First-principles data

According to hybrid DFT (HSE06), nickel incorporated on the platinum sublattice (6-fold site) in La₃Pt₄Ga₄ [#12] (1 in 12) has an electronic density of states near the Fermi level (within about 0.4 eV) of 0.399 states/eV per atom. According to DFT (r2SCAN), Hf₄SnC₂Bi [#187] (remark: doubtful) has an electronic density of states near the Fermi level (within about 0.4 eV) of 0.370 states/eV per atom. According to DFT (r2SCAN), nitrogen incorporated on the oxygen sublattice (4-fold site) in RhPt₂ZnO₆ [#65] (1 in 18) has an electronic density of states near the Fermi level (within about 0.4 eV) of 0.194 states/eV per atom, a near-EF spin polarization of -47.17 %, a total magnetic moment per cell of 2.4 Bohr magnetons and a maximum local spin moment of 0.574 Bohr magnetons. According to DFT (PBEsol), a neutral Sb vacancy (next to 2 Fe and 8 Ti) in Ti10FeSb5 [C2] (32-atom cell) has an electronic density of states near the Fermi level (within about 0.4 eV) of 1.051 states/eV per atom and a maximum local spin moment of 0.000 Bohr magnetons.